CsKCa2As2 in P4mm, in the CsKCa2P2 lattice; TASK; calculated bandgap energy 2.97 eV
ScPdAg in Cmcm, on the lattice of ScPdZn; HSE06; calculated bandgap energy 0.00 eV
Pd7Co in Fm-3m; HSE06; calculated bandgap energy 0.00 eV
MgPbP2 in I-42d; r2SCANh; calculated bandgap energy 1.17 eV
tellurium in P3121, pressurized to 1.5 GPa; HSE06; calculated bandgap energy 0.58 eV; vs experiment: Te (hexagonal, P3121) at ambient pressure: band gap = 0.32 eV (electrical conductivity)
PdNi3Si4 in Amm2; optPBE-vdW; calculated bandgap energy 0.00 eV
Na2TlBiI6 in R3; DD-r2SCANH; calculated bandgap energy 3.51 eV
Cs2H2FCl3 in Fmm2, under uniaxial strain of -1.2% in the [100] direction; SCAN; calculated bandgap energy 5.47 eV